DFT results

Formula; Case; Method; Remark; Top optical phonon [cm-1]
romarchite (tin monoxide); +2% biaxial strain in the (001) plane; r2SCAN+rVV10; without LO-TO splitting; 444